Simulation summary

- A15 V3Co, r2SCAN structure: r2SCAN + Boltzmann transport with a constant mean free path (remark: this method missed its lab check) ordinary weak-field Hall coefficient at 295 K (negative if electron-like) 1.06 ×10⁻¹⁰ m³/C
- gas-phase dissociative electron attachment e⁻ + OSiMe3 → SiMe3 + O⁻, parent molecule: trimethylsiloxyl radical: CCSD(T)//ωB97X-D3(BJ) (remark: not checked against measurements) thermochemical threshold energy at 0 K 3.51 eV
- ZnO (wurtzite), Be content 8.33% of cation sites, (0001) film at +2% biaxial strain, one quasi-random Zn44Be4O48 cell: r2SCAN (remark: not checked against measurements) electromechanical coupling kt² 11.9 %
- substitutional Cl at the O site in a-InGaZnO with In:Ga:Zn = 1:1:2, at an O site originally bonded to Zn at 1.93 Å, Zn at 2.01 Å, In at 2.08 Å, Zn at 2.11 Å: HSE06 (remark: a learned potential made the glass; not checked against measurements; one site in one model) reaction energy of filling the O vacancy (negative if favourable) (from ½Cl2, charge 0 when empty and +1 when filled, Fermi level at the conduction band minimum) -1.34 eV, reaction energy of filling the O vacancy (negative if favourable) (from ½Cl2, charge +2 when empty and +1 when filled, Fermi level at the conduction band minimum) -2.18 eV
- product complex of the gas-phase reaction Hf(CH3O)3Cp + Si(OH)(NH2)3 → Hf(OSi(NH2)3)(CH3O)2Cp + CH3OH, singlet; second reactant: a molecular model of a silanol on nitride; surface modeled: silicon nitride: PW6B95-D3(BJ)//ωB97X-D3(BJ) (remark: not checked against measurements) enthalpy at 298 K relative to the separated reactants -72.3 kJ/mol
- gaseous MoO2(NEt2), name: (diethylamido)dioxomolybdenum: ωB97M-V//ωB97X-D3(BJ) (remark: not checked against measurements) vertical ionization energy 8.24 eV, adiabatic ionization energy 7.93 eV, vertical electron affinity 1.45 eV, adiabatic electron affinity 1.63 eV, anion vertical detachment energy 1.70 eV
- amorphous InGaZnO4 of low density (5.24 g/cm³), In atom (bonded to 5 O; 2.72 Å from the defect) at interstitial H (charge +1; as a hydroxyl; nearest metals In at 2.6 Å, In at 2.7 Å, Ga at 3.0 Å, Ga at 3.1 Å and Zn at 3.1 Å): HSE06 on r2SCAN geometries (remark: such values missed their lab check, which had only other elements; a learned potential made the glass) quadrupole coupling C_Q of ¹¹⁵In -302 MHz
- an isolated pair of neutral Ga and Tc atoms, lowest electronic state found, spin-unrestricted: scalar-relativistic r2SCAN expectation value of S² (1.3 Å apart) 2.01, expectation value of S² (1.4 Å apart) 2.01, expectation value of S² (1.5 Å apart) 6.04, expectation value of S² (1.6 Å apart) 6.05, expectation value of S² (1.8 Å apart) 6.08, expectation value of S² (2 Å apart) 6.15
- aluminium antimonide, copper in an interstitial position, with the pure elements as reservoirs: HSE06 (remark: a lower state may be missing; not checked against measurements) formation energy with Fermi level in mid gap 1.24 eV, most stable charge with Fermi level in mid gap 1 e, formation energy with Fermi level at valence band top (charge +1) 0.36 eV
- an isolated pair of neutral Ar and Tc atoms, lowest electronic state found, classical scattering by the repulsive part of the potential, by centre-of-mass energy: scalar-relativistic Hartree-Fock (remark: not checked against measurements) momentum-transfer cross section (at 100 eV) 4.12 Å², momentum-transfer cross section (at 300 eV) 2.45 Å², momentum-transfer cross section (at 1000 eV) 1.27 Å², momentum-transfer cross section (at 3000 eV) 0.614 Å²
- the gas-phase dissociative electron attachment e⁻ + SnMe3(tBu) → SnMe3⁻ + tBu: PBE0-D3(BJ)//ωB97X-D3(BJ) (remark: not checked against measurements) thermochemical threshold energy at 0 K 0.94 eV
- the reaction SiHOH* → OH* + SiH* on Mo(111): harmonic transition-state theory on rev-vdW-DF2 (remark: this method missed its lab check on barriers) log10 of the forward rate constant in s⁻¹ (200 °C) 9.4, log10 of the forward rate constant in s⁻¹ (300 °C) 10.1, log10 of the forward rate constant in s⁻¹ (400 °C) 10.6, log10 of the backward rate constant in s⁻¹ (300 °C, per site at unit coverages) 7.2
- Mo vacancy near the interface of h-BN on monolayer MoS2, 3.1 Å into the monolayer MoS2 from interface 2, at a site bonded to 6 S, Fermi level at the VBM of monolayer MoS2, against bcc Mo: HISS (remark: one site in one model; the carrier is trapped on other atoms nearby; not converged with the cell's size; a broken-symmetry spin state; a hybrid's energy for a metal is a doubtful reference; not checked against measurements) formation energy (charge -1) 8.79 eV
- the reaction Rh(acac)(cod)* → Rh(CH3C(O)CHC(CH2)O)(cod)* + H* on Rh(111) precovered with 5.1 H per nm², 1.57 nm² cell, acac: acetylacetonate, cod: 1,5-cyclooctadiene: harmonic transition-state theory on r2SCAN+rVV10//rev-vdW-DF2 (remark: the same calculation in rev-vdW-DF2 missed its lab check on clean surfaces' barriers; any barrier to entering the layer is left out; the slab's lower magnetic state isn't used; may be too fast, as any rise to the separated fragments isn't counted) log10 of the reaction probability per collision from the gas (300 °C, if the layer doesn't block it) 0.0
- amorphous Al2O3 capacitor with Mo(110) electrodes and 6.2 excess O atoms per nm², Al atom (bonded to 3 O at 1.76 to 1.81 Å and 1 N at 1.87 Å; bonded to the added N; 3.1 Å into the amorphous Al2O3 from the electrode's outer plane) at interstitial N (1.3 Å outside the electrode's outer plane) in a stack: LAK ΔSCF on r2SCAN geometries (remark: atoms' shifts narrowly missed their lab check; one small model of the interface; the stack has a lower, rebuilt form; includes a wider rearrangement of the stack; the oxide's binding energies are probably too high) core-level Al 2p binding energy (from the Fermi level, calibrated to one measured line) 74.31 eV
- process Mo(NH)Cl(a) → Mo(HCl)N(a) on a β-Mo2N(001) slab terminated by Mo/N: harmonic transition-state theory on optB88-vdW//rev-vdW-DF2 (remark: the same calculation in rev-vdW-DF2 missed its lab check on barriers; a lower path, on which other bonds change too, may exist; a much lower path may exist) log10 of the forward rate constant in s⁻¹ (200 °C) -18.5, log10 of the forward rate constant in s⁻¹ (300 °C) -12.8, log10 of the forward rate constant in s⁻¹ (400 °C) -8.8, log10 of the backward rate constant in s⁻¹ (300 °C) 6.7
- twin boundary on (11-28) in WC-type TaN: r2SCAN (remark: not checked against measurements) work of separation to the crystal's plain, relaxed faces 5.05 J/m², work of cleaving the perfect crystal on the boundary's planes 7.81 J/m²
- AlMe3 adsorbed on amorphous SiO2 with 4.1 OH per nm², coverage 0.69 per nm², reacted: split into AlC2H6 (on O) and CH3 (on Si), 1 Al-C bond opened: rev-vdW-DF2//r2SCAN+rVV10 (remark: the same calculation in r2SCAN+rVV10 missed its lab check; one small patch, and a learned potential made the glass; counts from the monomer, though the vapour can be largely dimers; the surface is metastable, as it has a lower form; other products may be lower) reactive adsorption energy from the gas (negative if exothermic) -2.14 eV
- the gas-phase dissociation AcOEt⁻ (in loosely held pieces) → CH3CHOC(O)CH3 + H⁻, parent molecule: ethyl acetate: ωB97M-V//ωB97X-D3(BJ) (remark: not checked against measurements; the ion is at best metastable) dissociation energy at 0 K 2.99 eV
- free-standing ZrO2 slab (parent phase: monoclinic P21/c, orientation: (-101), cation layers: 10), bare: r2SCAN+rVV10 (remark: not checked against measurements; the k-mesh can miss a band edge) ionisation energy (mean of both faces) 6.66 eV, electron affinity (mean of both faces) 2.38 eV, theoretical band gap (counting any surface states) 4.27 eV
- gaseous PdMe2, name: dimethylpalladium: ωB97M-V//ωB97X-D3(BJ) Pd 4d share of the orbital emptied by vertical ionization 48 %, C 2p share of the orbital emptied by vertical ionization 43 %, Pd 5s share of the orbital emptied by vertical ionization 4 %, root-mean-square radius of the orbital emptied by vertical ionization 1.5 Å
- bare Ru(0001), reaction AlMe2* → AlMe* + Me* (further dissociation; following AlMe3 → AlMe2* + Me*; the grafted Al is bonded to three Ru of the surface), 1.01 nm² cell: rev-vdW-DF2//r2SCAN+rVV10 (remark: not checked against measurements; a higher saddle may lie on the way; a ligand had already left the adsorbed group, unlike in the equation; other bonds change too; the starting fragment isn't quite the equation's; the surface rearranged as it relaxed) reverse barrier 0.39 eV
- W(110) with its terrace covered by 8.0 O per nm², etch step *WO2 + *O → WO3(g) (the W is an adatom, and takes O from the terrace), 1.13 nm² cell: r2SCAN+rVV10 (remark: not checked against measurements; a higher saddle may lie on the way) activation barrier 0.81 eV, reverse barrier (from the adsorbed products) 0.67 eV, overall barrier (largest rise from any state to a later one, desorption included) 5.95 eV
- SiH2Cl adsorbed on Si-terminated NbSi2(10-12): rev-vdW-DF2 shortest bond from adsorbate Si to surface Si 2.48 Å, shortest bond from adsorbate Si to surface Nb 2.60 Å, shortest bond from adsorbate H to surface Nb 1.88 Å, longest Si-H bond length within the adsorbate 1.74 Å, Si-Cl bond length within the adsorbate 2.08 Å
- CHCHCHC* dissociation into CHCHC* + CH* on the silicon-terminated (210) surface of HfSi (b < c < a setting): RPBE//rev-vdW-DF2 (remark: not checked against measurements) reaction energy (each species adsorbed separately) 0.33 eV
- hcp calcium metal: r2SCAN with spin–orbit coupling (remark: not checked against measurements) ballistic conductance per area (across the (0001) plane) 0.486 ×10¹⁵ S/m², ballistic conductance per area (across the (10-10) plane) 0.424 ×10¹⁵ S/m², ballistic conductance per area (across the (11-20) plane) 0.429 ×10¹⁵ S/m², ballistic conductance per area (across the (10-11) plane) 0.455 ×10¹⁵ S/m², ballistic conductance per area (mean over all planes) 0.456 ×10¹⁵ S/m²
- the gas-phase dissociative ionization e⁻ + C5F10O → CF3CFC(O)CF3 + CF3⁺ + 2 e⁻, parent molecule: perfluoro(3-methyl-2-butanone): B2GP-PLYP-D3(BJ)//ωB97X-D3(BJ) (remark: this method's mean absolute error is over its lab check's limit) thermochemical threshold energy at 0 K 12.39 eV
- the gas-phase dissociation HfO2 → HfO + O: PBE0-D3(BJ)//ωB97X-D3(BJ) (remark: not checked against measurements) bond dissociation energy at 0 K 5.44 eV
- monolayer WS2 on monolayer MoS2 in the antiparallel AbA BaB configuration, sites lettered from the bottom, anions in capitals, strained to a common lattice, doped by two symmetric gates, carriers at 300 K, atoms held fixed: rev-vdW-DF2 with spin-orbit coupling (remark: not checked against measurements) share of the carriers on layer 1 from the bottom with 0.3×10¹³ electrons per cm² 0.81, share of the carriers on layer 2 from the bottom with 0.3×10¹³ electrons per cm² 0.19, share of the carriers on layer 1 from the bottom with 1×10¹³ electrons per cm² 0.75, share of the carriers on layer 2 from the bottom with 1×10¹³ electrons per cm² 0.25, share of the carriers on layer 1 from the bottom with 3×10¹³ electrons per cm² 0.67, share of the carriers on layer 2 from the bottom with 3×10¹³ electrons per cm² 0.33
- a-InGaZnO (In:Ga:Zn = 2:2:1), O atom (neighbours In at 2.07 Å (which has 5 O), In at 2.09 Å (6 O), In at 2.12 Å (6 O)), defect-free, quenched sample 2, 1 eV broadening, energy scale calibrated to ZnO's measured peak: r2SCAN with half a core hole (remark: not checked against measurements; a learned potential made the glass) peak cross-section of the O K-edge absorption (1st of 3 peaks) 1.05 Mb, peak cross-section of the O K-edge absorption (2nd of 3 peaks) 0.92 Mb, peak cross-section of the O K-edge absorption (3rd of 3 peaks) 0.41 Mb
- Al2Sc (Fd-3m, #227), 0.2 at.% excess Al: PBEsol + dilute-defect thermodynamics (remark: the same calculation in r2SCAN missed its lab check on diffusion in compounds) effective activation energy at 300 °C of diffusion by the Al vacancy, formation plus migration 2.45 eV, effective activation energy at 300 °C of diffusion by the Sc vacancy, formation plus migration 2.06 eV, effective activation energy at 300 °C of diffusion by the Al antisite-vacancy pair, formation plus migration 2.30 eV, effective activation energy at 300 °C of diffusion by the Sc antisite-vacancy pair, formation plus migration 5.33 eV, effective activation energy at 300 °C of diffusion by the divacancy, formation plus migration 3.76 eV
- amorphous TiO2 with 4.1×10¹⁴ OH/cm², reaction O-H* + MoCl5 → O-MoCl4* + HCl at a full inhibitor layer of trimethoxy(propyl)silane (bound by Si(nPr)(OMe)3 + H* → SiC5H13O2* + CH4O; 2.0 per nm²), less one molecule per cell,, 1.46 nm² cell, gas at 10 Pa: transition-state theory on r2SCAN+rVV10 (remark: not checked against measurements; one patch of a glass that a learned potential made; with estimated vibrations) log10 of the net rate per site in s⁻¹, ignoring competing reactions (250 °C) 2.3, log10 of the net rate per site in s⁻¹, ignoring competing reactions (400 °C) 2.0, log10 of the net rate per site in s⁻¹, ignoring competing reactions (550 °C) 1.5